Compound, Symmetry, Theory, Remark, Threshold energy for direct absorption of 1 per micrometer [eV], Calculated absorption threshold measured from the band-gap energy [eV], Threshold energy for direct absorption of 10 per micrometer [eV], Absorption coefficient at 589 nm from direct transitions [per μm], Theoretical maximum power conversion efficiency of a 0.5 μm thick solar cell from direct absorption [%]
K3ErBi2S6, No. 12, r2SCAN+rVV10 shifted to the HSE06 gap, 4f levels left out, 3.31, 0.50, 3.38, 0.00, 2.1
CuGa2O4 (copper(II) gallate), No. 141, r2SCAN shifted to the HSE06 gap, -, 3.09, 0.01, 3.18, 0.00, 3.6
C14H10BrMnN2O3S, No. 2, r2SCAN+rVV10 shifted to the HSE06 gap, -, 3.16, 0.02, 3.35, 0.00, 3.0
Li3ZrCl7, No. 8, r2SCAN+rVV10 shifted to the HSE06 gap, -, 4.74, 0.13, 5.26, 0.00, 0.0
Rb2ThS3, No. 12, r2SCAN+rVV10 shifted to the HSE06 gap, -, 4.08, 0.25, 4.23, 0.00, 0.0
AuBrF6, No. 4, r2SCAN+rVV10 shifted to the HSE06 gap, -, 4.05, 0.12, 5.18, 0.00, 0.0
KSrVO4 (potassium strontium vanadate), No. 19, r2SCAN shifted to the HSE06 gap, -, 5.52, 0.01, 5.65, 0.00, 0.0
C16H16I2O14Zn2, No. 5, r2SCAN+rVV10 shifted to the HSE06 gap, -, 4.27, 0.03, 4.28, 0.00, 0.0
Ba3CaGe2O8, No. 164, r2SCAN shifted to the HSE06 gap, -, 6.09, 0.10, 6.77, 0.00, 0.0
RbCaLaBr6, No. 163, r2SCAN+rVV10 shifted to the HSE06 gap, -, 5.84, 0.09, 5.99, 0.00, 0.0
ZnGaAlS4, I-4, r2SCAN shifted to the HSE06 gap, -, 4.12, 0.04, 4.72, 0.00, 0.0
SrMgP3O2N5, No. 14, r2SCAN shifted to the HSE06 gap, -, 6.27, 0.66, 6.76, 0.00, 0.0
CsRb2AlS3, No. 12, r2SCAN+rVV10 shifted to the HSE06 gap, -, 4.35, 0.49, 4.63, 0.00, 0.0
C5H7ClNO4PZn, P21/c, r2SCAN+rVV10 shifted to the HSE06 gap, -, 4.81, 0.01, 5.01, 0.00, 0.0
Ag2Cd3(P2O7)2, No. 2, r2SCAN shifted to the HSE06 gap, -, 4.89, 1.19, 6.57, 0.00, 0.0
Rb2CaCeO4, No. 10, r2SCAN shifted to the HSE06 gap, -, 4.30, 0.24, 4.72, 0.00, 0.0
C10H10N2O4, P21/c, r2SCAN+rVV10 shifted to the HSE06 gap, -, 3.79, 0.37, 4.13, 0.00, 0.5
MnGaIO6, No. 163, r2SCAN shifted to the HSE06 gap, -, 3.24, 0.33, 3.87, 0.00, 2.9
SbF3, Ama2, r2SCAN+rVV10 shifted to the HSE06 gap, -, 6.35, 0.50, 6.36, 0.00, 0.0
SrFe2(SO3)4, No. 10, r2SCAN+U shifted to the HSE06 gap, -, 2.94, 0.07, 3.36, 0.00, 5.2
Ag2GeBr4, No. 43, r2SCAN+rVV10 shifted to the HSE06 gap, -, 3.40, 0.44, 3.70, 0.00, 1.8
La3(SeO3)4F, No. 186, r2SCAN shifted to the HSE06 gap, -, 5.85, 0.19, 6.05, 0.00, 0.0
Cs3Tb3NpS8, No. 166, r2SCAN+rVV10 shifted to the HSE06 gap, 4f levels left out, 3.30, 0.39, 4.22, 0.00, 1.3
MnHPO3, No. 14, r2SCAN+U shifted to the HSE06 gap, -, 5.84, 0.13, 7.27, 0.00, 0.0